Computed values

formula, symmetry, system, functional, G-modulus [GPa], Young's modulus (Y) [GPa], experiment
Hf2 In1 Zr2, "Cmmm, no. 65", -, r2SCAN meta-GGA, 56, 143, -
Heusler Ni2MnGe, Fm-3m, -, r2SCAN meta-GGA, 35, 99, -
Ta1 Zn2, "P6₃/mmc, no. 194", -, r2SCAN meta-GGA, 105, 260, -
Heusler Cu2TiIn, Fm-3m, -, r2SCAN meta-GGA, 53, 141, -
BaAl2O(BO3)2, Cm, -, r2SCAN meta-GGA, 27, 70, -
As1 Fe1 Ta1, "Pnma, no. 62", -, DFT (PBE), 102.3, 267, -
As2 Lu4 Te3, "Immm, no. 71", -, r2SCAN meta-GGA, 40, 97, -
Ba1 O7 Te2, "C2/c, no. 15", -, r2SCAN meta-GGA, 61, 152, -
B1 H1 Zr1, "P6₃/mmc, no. 194", -, DFT (PBE), 130, 315, -
C2 K1 Na1 Pd1, "P3̄m1, no. 164", -, r2SCAN+rVV10, 15, 40, -
Hf3 Ti1 Zn4 Zr1, "I4mm, no. 107", no spin, r2SCAN meta-GGA, 58, 150, -
Nb4 O15 Rb5 V1, "P1, no. 1", -, r2SCAN+rVV10, 26, 68, -
B2 Be2 Sc1 Ta1, "P3̄m1, no. 164", -, r2SCAN meta-GGA, 166.1, 380, -
Pt1 Si1 Ti1, "F4̄3m, no. 216", -, r2SCAN+rVV10, 78, 206, -
S3 Ta1 Tl1, "Pnma, no. 62", -, r2SCAN+rVV10, 20, 52, -
Ge1 Li1 Lu1, "P6̄2m, no. 189", -, r2SCAN meta-GGA, 57.1, 134, -
Gd3Rh2In4, P-62m, -, r2SCAN meta-GGA, 26, 72, -
Al3 Ba2 Si4 Zn1, "P4̄m2, no. 115", no spin, r2SCAN meta-GGA, 18, 48, -
Nb13 Sb3, "Fm3̄, no. 202", -, DFT (PBE), 76, 198, -
Al4 Gd1 Ni1, "Cmcm, no. 63", -, r2SCAN meta-GGA, 66.6, 163, -
Al2 Mn1 Ni1 O6, "R3, no. 146", -, r2SCAN+U, 136.9, 344, -
BaZnPb, P63/mmc, -, r2SCAN meta-GGA, 25, 61, -
C2 Sc1 Ta1, "R3̄m, no. 166", -, DFT (PBE), 175.3, 420, -
Ca2 Ge2 Mg1, "P4/mbm, no. 127", -, DFT (PBE), 33, 80, -
yttrium tetraboride, "P4/mbm, no. 127", -, r2SCAN meta-GGA, 149, 351, Young's modulus = 350 GPa
Ni1 Te1 Zn1, "F4̄3m, no. 216", -, r2SCAN+rVV10, 33, 90, -
Ba3Y4O9, R32, -, r2SCAN meta-GGA, 50, 131, -
In1 Ni2 Sc2, "P4/mbm, no. 127", -, r2SCAN meta-GGA, 46, 121, -
Pt4 Ru4 Sb1, "Pmma, no. 51", -, r2SCAN meta-GGA, 99.7, 262, -
diphosphorus pentoxide, "C2, no. 5", -, r2SCAN+rVV10, 28.7, 70.2, "P2O5 (amorphous): shear modulus = 12.1 GPa, Young's modulus = 31.1 GPa"
Nb1 S2 Ti1, "P2₁/m, no. 11", -, r2SCAN meta-GGA, 80, 201, -
La3 N6 Ta2, "I4/mmm, no. 139", -, DFT (PBE), 82.6, 212, -